r2SCAN predicts that a neutral interstitial H atom in NaHgBiF6 (space group P3) (periodic cell with 27 atoms) has a net spin moment of the cell of 1 μB and a largest spin moment on one atom of 0.319 μB.

r2SCAN+SOC gives the (101) surface of Ag5Cu2 (space group I4/mmm) (11.3 Å film) (remark: doubtful: it includes the strain energy of another functional's geometry) a surface energy of 1.17 J/m2.

r2SCAN predicts that La3PdSn3Ge2 (space group P-62m) has a volume of 25.6 Å³/atom.

MS1 predicts that the (001) surface of NaFeGe2O6 (space group C2/c) (10.5 Å film) (remark: not the ground state; doubtful: it includes the strain energy of another functional's geometry) has a surface energy of 1.10 J/m2.

HSE06 predicts that an In atom occupying an Ag lattice site (4-fold site) in Ba2Ag3GaSn4 (space group P-4m2) (on 1 of 12 sublattice sites) has a density of states within about 0.4 eV of the Fermi level of 0.315 states/eV per atom.

LDA gives a free-standing 2D crystal of CrSeBr (space group P3m1) (2 ML) a largest spin moment on one atom of 2.856 μB, a magnetocrystalline anisotropy (positive for an easy axis) of -0.002 meV/atom, a magnetocrystalline anisotropy per area of the film (positive for an easy axis) of -0.019 mJ/m² and an orbital moment of the most magnetic element of 0.009 μB.

PBEsol predicts that HfMoO5 (space group Pm) has an energy of formation of -2.55 eV/atom.

HSE06 gives BaMg2AgGa (space group I4mm) a density of states within about 0.2 eV of the Fermi level of 0.727 states/eV per atom.

LDA gives a neutral native Pb interstitial in Pb4CdS5 (space group Immm) (periodic cell with 30 atoms) a calculated gap between filled and empty levels of 0.190 eV.

r2SCAN predicts that the (1 0 1) facet of Ba3Ca4 (space group I4/mmm) (9.2-Å-thick slab) has a density of states within about 0.2 eV of the Fermi level of 1.348 states/eV per atom.

SOGGA11 gives V2Co (space group I4/mcm) a volume of 13.3 Å³/atom.

r2SCAN predicts that the (1 1 0) facet of In3SnBi (space group C2/m) (8.3-Å-thick slab) (remark: doubtful: it includes the strain energy of another functional's geometry) has a surface energy of 0.29 J/m2.

r2SCAN predicts that a P atom occupying a Se lattice site (next to 1 As and 1 Se) in As2Se5 (space group Fdd2) (on 1 of 20 sublattice sites) has a substitution energy of 1.15 eV.

PBEsol predicts that SrCaMgP2 (space group Cmc21) has an elastic Debye temperature of 376.2 K.

HSE06 predicts that Mg6Pd2Cu (space group P-3m1) (remark: doubtful: it includes the strain energy of another functional's geometry) has an energy of formation of -0.42 eV/atom.

r2SCAN+D3(BJ)-ATM gives a Br atom occupying a S lattice site (site 2 of 6) in Hg2Zn5S6Te (space group R3m) (on 1 of 18 sublattice sites) (remark: doubtful) a net spin moment of the cell of 0.381 μB and a largest spin moment on one atom of 0.023 μB.

r2SCAN predicts that a neutral Ti-on-Ta antisite defect (site 1 of 3) in Ti5Ta5W2 (space group C2/m) (36-atom cell, μi = μi(pure element)) has a defect formation energy of 0.24 eV.

SCAN+rVV10 gives Ta2B (space group I4/mcm) a density of states within about 0.4 eV of the Fermi level of 0.417 states/eV per atom.

r2SCAN+SOC gives TaPd2Cu (space group I4/mmm) a volume of 14.5 Å³/atom.

PBEsol predicts that Fr2KAlCl6 (space group Fm-3m) (remark: without LO-TO splitting) has a top optical phonon of 342 cm-1.

HSE06 gives the (0 0 1) facet of Fe4Zn3 (space group I4/mmm) (10.0-Å-thick slab) (remark: doubtful: it includes the strain energy of another functional's geometry) a surface energy of 0.96 J/m2.

PBEsol predicts that the (0 1 0) facet of SnSeTe (space group Pnma) (8.1-Å-thick slab) has an electron affinity of 4.49 eV.

PET-OMat-S (machine-learned potential) gives the (0 1 0) facet of Ni2Zr3Ge4 (space group C2/m) (4.0-Å-thick slab) a surface energy of 1.40 J/m2.

HSE06 predicts that a Bi atom occupying a Ge lattice site in CdSnGeO4 (space group Pmc21) (on 1 of 4 sublattice sites) (remark: doubtful: it includes the strain energy of another functional's geometry) has a substitution energy of 0.77 eV.